Simulation summary

vacuum-separated Hf0.5Zr0.5O2 (001) slab containing 6 cation planes and constructed from the non-centrosymmetric orthorhombic structure (space group Pca2_1), polar axis c, Hf and Zr in alternate planes, with 1 × (O added as a peroxide) on each face per 26 Å² cell, faces named by its polarization as cut by r²SCAN+rVV10 (remark: not checked against measurements; the film left that phase as it relaxed, and what it became depends on the search) -> half the slab's total excess 2D stress along the 5.04 Å lattice vector (tensile positive) -0.06 N/m, excess in-plane normal force per unit width per face perpendicular to the 5.04 Å cell edge (positive in tension) 5.85 N/m, per-face excess shear stress magnitude along the 5.04 Å cell vector 5.21 N/m